First-principles data

Compound & Space group & Functional & Atomic volume [Å3/atom] \\
\hline
BaIn2 & Imma & r2SCAN meta-GGA & 33 \\